First-principles data

Crystal & Symmetry & Method & ΔEf [eV atom⁻¹] \\
\hline
InPt2Se3 & P-3m1 & r2SCAN & -0.52 \\
pyrochlore V2Er2O7 & - & r2SCAN & -3.29 \\